We ran DFT-r2SCAN on HfCo4Si2 [P42/mnm] and found that its product of resistivity and electron mean free path along the least favourable axis is 15.2 ×10⁻¹⁶ Ω m² and its spin polarization P of the electric current is 59 %.
When Y3Ru2Cu [P4/mmm] is calculated with DFT-r2SCAN, the product of resistivity and electron mean free path along the least favourable axis is 17.2 ×10⁻¹⁶ Ω m².
We ran DFT-r2SCAN on Mn2InC [P63/mmc] and found that its product of resistivity and electron mean free path along the least favourable axis is 46.8 ×10⁻¹⁶ Ω m².
When CeAgAsO [P4/nmm] is calculated with DFT-r2SCAN, the product of resistivity and electron mean free path along the least favourable axis is 353 ×10⁻¹⁶ Ω m².
We ran DFT-r2SCAN on Y2NiSn2 [C2/m] and found that its product of resistivity and electron mean free path along the least favourable axis is 33.2 ×10⁻¹⁶ Ω m² and its spin polarization P of the electric current is 15 %.
When V5Cr4Ni [P4/mmm] is calculated with DFT-r2SCAN, the product of resistivity and electron mean free path along the least favourable axis is 15.9 ×10⁻¹⁶ Ω m² and the spin polarization P of the electric current is -31 %.
When Mn2Te3 [C2/m] is calculated with r2SCAN+rVV10, the product of resistivity and electron mean free path along the least favourable axis is 42.6 ×10⁻¹⁶ Ω m² and the spin polarization P of the electric current is 99 %.
When CaAlGe [Pnma] is calculated with DFT-r2SCAN, the product of resistivity and electron mean free path along the least favourable axis is 53.2 ×10⁻¹⁶ Ω m².